Simulation summary

| Crystal | Space group | Case | Theory | Remark | Result | observed |
|---|---|---|---|---|---|---|
| Tl2YBiS4 | P2/m | - | HSE | - | E_f -1.03 eV per atom | - |
| Pd6Mn5Fe intermetallic | C2/m | - | GGA-PBEsol | not the ground state | avg. NN distance at the Pd site (12 neighbors) 2.739 Å | - |
| SiC (silicon carbide) | P3m1 | shear strain of +2.25% between the [11-20] and [0001] directions | HSE | - | strong-absorption onset (α = 10 μm⁻¹) 5.712 eV; reflectance (589 nm) 18.43 %; optical constant n at 589 nm 2.505; extinction coefficient at 589 nm 0.000; optical constant n at 193 nm 3.617; extinction coefficient at 193 nm 0.529 | unstrained SiC (hexagonal, P63mc): refractive index 2.62 (single crystal, at 691.1 nm, 298 K) |
| YCuO3 (yttrium copper oxide) | Pbcm | - | HSE | - | extinction coefficient at 589 nm 0.000 | - |
| Nb5Ge3 | I4/mcm | -0.5% biaxial strain in the (100) plane | HSE12s | - | computed bandgap 0.00 eV | unstrained Nb5Ge3 (I4/mcm): band gap 0 eV (a metal, no gap) |
| HgSe (mercury selenide) | P63/mmc | - | DFT-LDA | doubtful: it relaxed to a cell whose proportions differ from the given one's by over 8% | E_f -0.07 eV per atom | HgSe (α, F-43m): formation enthalpy -57 kJ/mol (298.15 K, evaluated from vapour pressure, emf and solubility data) |
| Ga2In2B4AsP7 | P1 | P1-type order, 17% pairs of dissimilar atoms | GGA-PBEsol | doubtful: a label or description may not fit the structure that was computed | E_f -0.12 eV per atom | - |
| Zr3TiO8 (zirconium titanium oxide) | I-42m | (001) biaxial strain, ε = +1.6% | HLE17 | - | effective mass of electrons 3.23 m₀ | - |
| Cd3HgS4 | Amm2 | -0.75% biaxial strain in the (010) plane | DD-PBE0 | - | computed bandgap 1.64 eV | - |
| Be8CoIrAl2 | P-4m2 | +1% uniaxial strain along [100], other dimensions held | HSE | doubtful: the k-points may have missed a band edge, or a crossing of bands | computed bandgap 0.67 eV | - |
| Ag5Pd3 | P2/m | - | MACE-MPA-0 (machine-learned potential) | - | bulk modulus K 106 GPa | - |
| K2LiGaF6 (potassium lithium gallium fluoride) | Fm-3m | under 7.5 GPa pressure | GGA-PBEsol | doubtful | harmonic mean of the directional hole effective masses 2.286 m₀ | - |
| AlAgF6 (aluminum silver fluoride) | R-3 | - | r²SCAN | - | atomic volume 11.7 Å^3/atom | - |
| Ta3ZnN (tantalum zinc nitride) | Cmcm | - | r²SCAN | - | E_f -0.62 eV per atom | - |
| InAlWO6 (indium aluminum tungsten oxide) | P-31c | - | OFR2 | - | computed bandgap 2.60 eV | - |
| C12H12Cl4AuN2 | P-1 | under 1 GPa pressure | r2SCAN+D3(BJ) | - | electronic density of states near the Fermi level (within about 0.4 eV) 0.112 states/eV per atom | - |